First-principles data

Crystal  Symmetry  Functional  Density of states within about 0.2 eV of the Fermi energy [states/eV per atom]  Average Fermi velocity [10⁵ m/s]  Drude ħω_p (rms average over x, y and z) [eV]  Free-carrier plasma energy in the ab plane [eV]  Drude plasma energy ħω_p along the c axis [eV]  ρ_0λ averaged over transport directions [10⁻¹⁶ Ω m²]
RhPt  R3̄m, #166  DFT-LDA  1.627  4.401  8.902  8.712  9.270  3.424